## ZnIrSbO6 (space group P4_2nm)
r2SCAN results
spacing between the uppermost valence band and the next one of like spin: 0.02 eV

## NaMn2Mo2O10H3 (space group C2/m)
r2SCAN+U results
spacing between the uppermost valence band and the next one of like spin: 0.24 eV

## La4Cu3MoO12 (space group P21/m)
r2SCAN results
spacing between the uppermost valence band and the next one of like spin: 0.06 eV

## MgCrPuO6 (magnesium chromium plutonium oxide) (space group P2_1/c)
r2SCAN results
spacing between the uppermost valence band and the next one of like spin: 0.00 eV

## Cr2O3 (space group R-3c)
r2SCAN+U results
spacing between the uppermost valence band and the next one of like spin: 0.00 eV

## Mg3Ni3PdO8 (space group R-3m)
r2SCAN+U results
spacing between the uppermost valence band and the next one of like spin: 0.00 eV

## Y2AlVO6 (yttrium aluminum vanadium oxide) (space group P2_1/c)
r2SCAN+U results
spacing between the uppermost valence band and the next one of like spin: 0.00 eV

## TiWO4 (titanium tungsten oxide) (space group P2/m)
r2SCAN+U results
spacing between the uppermost valence band and the next one of like spin: 0.26 eV

## AmB4O7 (space group Pmn2_1)
r2SCAN results
spacing between the uppermost valence band and the next one of like spin: 0.00 eV

## Li2Ni2PtO6 (space group C2/m)
r2SCAN+U results
spacing between the uppermost valence band and the next one of like spin: 0.29 eV

## Cs2Fe2O(PO4)2 (space group P-1)
r2SCAN+U results
spacing between the uppermost valence band and the next one of like spin: 0.01 eV

## Na4IrO5 (space group P-1)
r2SCAN results
spacing between the uppermost valence band and the next one of like spin: 0.00 eV